r2SCAN gives orthorhombic GaLa$_2$Pd$_6$Si (#59) an interband ε$_2$ at 0.5 eV of 72, an interband ε$_2$ at 0.75 eV of 46, an interband ε$_2$ at 1 eV of 35, an interband ε$_2$ at 1.25 eV of 28, an interband ε$_2$ at 1.5 eV of 22 and an interband ε$_2$ at 2 eV of 17.

r2SCAN predicts that cubic GeNiSn (#216) has an interband ε$_2$ at 0.5 eV of 27, an interband ε$_2$ at 0.75 eV of 20, an interband ε$_2$ at 1 eV of 19, an interband ε$_2$ at 1.25 eV of 19, an interband ε$_2$ at 1.5 eV of 26 and an interband ε$_2$ at 2 eV of 40.

r2SCAN predicts that rhombohedral Ca$_2$Cu$_9$Y (#166) has an interband ε$_2$ at 3 eV of 7.2 and an interband ε$_2$ at 5 eV of 5.6.

r2SCAN gives tetragonal Ag$_4$InSr$_2$Zn$_3$ (#115) an interband ε$_2$ at 0.5 eV of 85, an interband ε$_2$ at 0.75 eV of 55, an interband ε$_2$ at 1 eV of 37, an interband ε$_2$ at 1.25 eV of 30, an interband ε$_2$ at 1.5 eV of 20 and an interband ε$_2$ at 2 eV of 9.0.